{"formula": "(101)-oriented Cu2GaInTe4 surface", "sg": "No. 82", "case": "terminated by Cu over Te and Cu and, on the other side, terminated by Te over Ga", "xc": "r2SCAN+rVV10", "average surface energy [J/m²]": 0.53, "half the trace of the mean surface stress tensor (tensile positive) [N/m]": 0.3}
{"formula": "(011)-oriented Co6FeMn surface", "sg": "No. 38", "case": "terminated by 2 Co over 2 Co and FeCo and, on the other side, terminated by MnCo over FeCo", "xc": "r²SCAN", "average surface energy [J/m²]": 2.63, "half the trace of the mean surface stress tensor (tensile positive) [N/m]": 1.9}
{"formula": "TaWIr6", "sg": "P-6m2", "case": "(10-11) surface, ending in 2 Ir over WIr and, on the other side, ending in 2 Ir over TaIr", "xc": "r²SCAN", "average surface energy [J/m²]": 3.48, "half the trace of the mean surface stress tensor (tensile positive) [N/m]": 4.2}
{"formula": "(100)-oriented In5IrPr surface", "sg": "No. 123", "case": "terminated by PrIrIn2 over 3 In and, on the other side, terminated by 3 In over PrIrIn2", "xc": "r²SCAN", "average surface energy [J/m²]": 0.98, "half the trace of the mean surface stress tensor (tensile positive) [N/m]": 1.7}
{"formula": "NbN", "sg": "I41md", "case": "(101) surface, ending in N over Nb", "xc": "r²SCAN", "average surface energy [J/m²]": 3.04, "half the trace of the mean surface stress tensor (tensile positive) [N/m]": 1.5}
{"formula": "Ba2MgIn6", "sg": "P-3m1", "case": "(10-11) surface, ending in Mg over 2 In and, on the other side, ending in 2 In over In", "xc": "r²SCAN", "average surface energy [J/m²]": 0.63, "half the trace of the mean surface stress tensor (tensile positive) [N/m]": 0.4}
{"formula": "(100)-oriented CoCrP surface", "sg": "No. 62", "case": "terminated by a half layer of Cr over Co and, on the other side, terminated by a half layer of Cr over Cr, Co and P", "xc": "r²SCAN", "average surface energy [J/m²]": 2.01, "half the trace of the mean surface stress tensor (tensile positive) [N/m]": 0.2}
{"formula": "(111)-oriented GaIrRuZr surface", "sg": "No. 216", "case": "terminated by Zr over Ir and, on the other side, terminated by Ru over Ga", "xc": "r²SCAN", "average surface energy [J/m²]": 2.58, "half the trace of the mean surface stress tensor (tensile positive) [N/m]": 3.3}
{"formula": "(001)-oriented IrLa2Mg4Rh surface", "sg": "No. 38", "case": "terminated by a half layer of La over La and 2 Mg and, on the other side, terminated by a half layer of La over 2 Mg", "xc": "r²SCAN", "average surface energy [J/m²]": 0.86, "half the trace of the mean surface stress tensor (tensile positive) [N/m]": 1.1}
{"formula": "(110)-oriented HfSi2Zr2 surface", "sg": "No. 127", "case": "terminated by Zr over 2 Hf and, on the other side, terminated by Si over Zr2Si2", "xc": "r²SCAN", "average surface energy [J/m²]": 2.32, "half the trace of the mean surface stress tensor (tensile positive) [N/m]": 2.0}
{"formula": "(001)-oriented Ge3NiY surface", "sg": "No. 65", "case": "terminated by YGe over NiGe2 and, on the other side, terminated by NiGe2 over YGe", "xc": "r²SCAN", "average surface energy [J/m²]": 1.41, "half the trace of the mean surface stress tensor (tensile positive) [N/m]": 1.6}
{"formula": "(010)-oriented B6RhSc2 surface", "sg": "No. 55", "case": "terminated by B over B and Sc and, on the other side, terminated by B over B", "xc": "r²SCAN", "average surface energy [J/m²]": 3.04, "half the trace of the mean surface stress tensor (tensile positive) [N/m]": 2.2}
{"formula": "(111)-oriented cubic dititanium carbide surface", "case": "terminated by C over 4 Ti and, on the other side, terminated by 4 Ti over 3 C", "xc": "r²SCAN", "average surface energy [J/m²]": 2.73, "half the trace of the mean surface stress tensor (tensile positive) [N/m]": 0.9}
{"formula": "Sr4MgFe3O12", "sg": "Im-3m", "case": "(110) surface, ending in half a plane of O over 2 O and Sr2Fe2O2 and, on the other side, ending in half a plane of O over Sr2MgFeO2", "xc": "r²SCAN", "average surface energy [J/m²]": 1.28, "half the trace of the mean surface stress tensor (tensile positive) [N/m]": 0.2}
{"formula": "(111)-oriented AlMn2V surface", "sg": "No. 225", "case": "terminated by Mn over Al and, on the other side, terminated by V over Mn", "xc": "r²SCAN", "average surface energy [J/m²]": 2.26, "half the trace of the mean surface stress tensor (tensile positive) [N/m]": 0.5}
{"formula": "(111)-oriented LaRh4Sr surface", "sg": "No. 216", "case": "terminated by Sr over 3 Rh and, on the other side, terminated by Rh over La", "xc": "r²SCAN", "average surface energy [J/m²]": 1.37, "half the trace of the mean surface stress tensor (tensile positive) [N/m]": 3.3}
{"formula": "Hf6PtAl2", "sg": "P-62m", "case": "(11-20) surface, ending in 2 Hf over Hf and, on the other side, ending in Hf over PtAl2", "xc": "r²SCAN", "average surface energy [J/m²]": 2.12, "half the trace of the mean surface stress tensor (tensile positive) [N/m]": 2.2}
{"formula": "Cu6Zn3Sn3Se4S8", "sg": "Cm", "case": "(010) surface, ending in Zn3Sn3Se4S2 over Cu6S6 and, on the other side, ending in Cu6S6 over Zn3Sn3Se4S2", "xc": "r²SCAN", "average surface energy [J/m²]": 0.50, "half the trace of the mean surface stress tensor (tensile positive) [N/m]": 0.4}
{"formula": "(111)-oriented CdO4Pd3 surface", "sg": "No. 223", "case": "terminated by Pd3O4 over Cd and, on the other side, terminated by Cd over Pd3O4", "xc": "r²SCAN", "average surface energy [J/m²]": 1.43, "half the trace of the mean surface stress tensor (tensile positive) [N/m]": 1.1}
{"formula": "(111)-oriented C15 Pt2Y surface", "case": "terminated by 3 Pt over Y and, on the other side, terminated by Y over Pt", "xc": "r²SCAN", "average surface energy [J/m²]": 1.73, "half the trace of the mean surface stress tensor (tensile positive) [N/m]": 1.5}
{"formula": "(110)-oriented Ag2Mg4Sr surface", "sg": "No. 136", "case": "terminated by 2 Mg over Mg2Ag and, on the other side, terminated by Sr2Ag2 over 2 Mg", "xc": "r²SCAN", "average surface energy [J/m²]": 0.82, "half the trace of the mean surface stress tensor (tensile positive) [N/m]": 0.3}
{"formula": "(20-1)-oriented Ba2Ir3O10 surface", "sg": "No. 12", "case": "terminated by Ba2O4 over O and, on the other side, terminated by O over Ir", "xc": "r²SCAN", "average surface energy [J/m²]": 1.14, "half the trace of the mean surface stress tensor (tensile positive) [N/m]": -1.0}
{"formula": "(001)-oriented Rh5ScY4 surface", "sg": "No. 123", "case": "terminated by Y over Rh, Y, Rh, Y, Rh and Y and, on the other side, terminated by Rh over Sc", "xc": "r²SCAN", "average surface energy [J/m²]": 2.00, "half the trace of the mean surface stress tensor (tensile positive) [N/m]": -0.9}
{"formula": "(11-1)-oriented LaO4Sr surface", "sg": "No. 8", "case": "terminated by O over O and SrLa", "xc": "r²SCAN", "average surface energy [J/m²]": 0.58, "half the trace of the mean surface stress tensor (tensile positive) [N/m]": 0.7}